compound & symmetry & case & method & remark & result \\
\hline
Y2AgGa & P4/mmm & at 6 GPa & WC & - & theoretical energy band gap 0.00 eV \\
Mg3MnO6Zn2 & P3m1 & P3m1-ordered, unlike-pair fraction 25% & DFT (r2SCAN) & not the ground state; doubtful: so small a gap may close between the k-points & theoretical energy band gap 0.03 eV \\
IrCo3 & Pm-3m & - & DFT (PBEsol) & doubtful; without LO-TO splitting & highest-frequency Γ mode without LO–TO splitting 220 cm-1 \\
Ba2SnTiO6 & Fm-3m & +2% biaxial strain in the (001) plane & DFT (LDA) & - & volume 13.4 A^3/atom \\
O6SnSr2Ti & I4/m & constrained to the Sr2HfSnO6 lattice & B3LYP & - & theoretical Eg (direct) 4.135 eV \\
S10Ta3V & P4mm & constrained to the Ta3NbS10 lattice & DFT (PBE) & - & avg. NN distance rNN 2.321 angstrom; avg. NN distance at the V site (5 neighbors) 2.318 angstrom \\
CuGaO2 & R3m & (10-10) plane strained biaxially by -1.2% & SevenNet-l3i5 (machine-learned potential) & - & energy relative to the unstrained structure 1.217 meV atom⁻¹; average of the two in-plane principal stresses (tension taken as positive) -1.171 GPa \\
Al3Ti2 & R-3m & - & PET-OMat-S (machine-learned potential) & - & lowest zone-centre optic mode frequency (negative when imaginary) 47.37 cm-1 \\